DFT results

compound & symmetry & system & theory & result \\
\hline
Rb2PtH6 & Fm-3m & - & HSE & calculated maximum bandgap in the neighbourhood of the Fermi energy 5.116 eV; calculated energy gap between occupied and unoccupied states 5.116 eV \\
ScAlGe & I4/mmm & Pb(Ge), 1 in 10 & PET-OMat-S (machine-learned potential) & energy of substitution 1.3 eV \\
Cs2MgSnS4 & I-42m & - & GGA-PBEsol & volume per atom 29 Å^3/atom \\
Mg2YAs2(0001) surface & P-3m1 & 13.7 Å film & BEEF-vdW & calculated band gap Eg 0.0 eV \\
Ca3CoIn3Sn2 & P-62m & neutral Sn(Ca), 27-atom cell & HSEsol & density of states N(E) averaged over approximately EF ± 0.4 eV 0.219 states/eV per atom \\
BaLaTe2 & P6_3/mmc & - & GGA-PBEsol & density of states N(E) averaged over approximately EF ± 0.4 eV 0.505 states/eV per atom \\
WPt6Ni & P4/mmm & neutral V(W), 32-atom cell & GGA-PBEsol & density of states N(E) averaged over approximately EF ± 0.4 eV 1.205 states/eV per atom; spin polarisation in the vicinity of the Fermi level -13.75 %; net spin magnetization integrated over the cell 2.524 Bohr magnetons; largest on-site spin moment 0.507 Bohr magnetons \\
Be2SSe & P-4m2 & As substituting for S, 25% As & r²SCAN & cell parameter a 3.597 Å; c-axis length 4.987 Å; mean dopant–neighbour distance over the 4 closest atoms 2.220 Å; ΔV_atom/V_atom 2.253 % \\